First-principles data

rev-vdW-DF2 gives the band of the Si-O stretch of OH bonded to Si (mixed with the motion of the slab's own bonds; 3 modes per cell) at the reacting site after the step Al-O-H* + HfCl4 → Al-O-HfCl3* + HCl (earlier: AlMe3 monomer binds at O-H and loses Me as CH4, then H2O replaces the grafted group's Me with OH, releasing CH4 (twice)) on (101) surface of α-cristobalite SiO2 with 4.9 Q³ silanols/nm² (1.6 nm² surface cell) (remark: not checked against measurements; the product may have lower forms) an IR band intensity per simulation cell (electric field along the surface normal) of 52 km/mol.

LAK on r2SCAN geometries predicts that a Zn atom (bonded to 4 O; 2.59 Å from the defect) at an O vacancy holding two H (charge 0; as two H on metals; the missing O was bonded to 3 In; nearest metals In at 1.9 Å, In at 2.3 Å, In at 2.4 Å, Zn at 3.2 Å and Zn at 3.3 Å) in a-InZnO (In:Zn = 1:1) (remark: such values missed their lab check; a learned potential made the glass; includes a lasting rearrangement of the glass) has a ⁶⁷Zn quadrupole coupling C_Q (eQV_zz/h) of 15.0 MHz.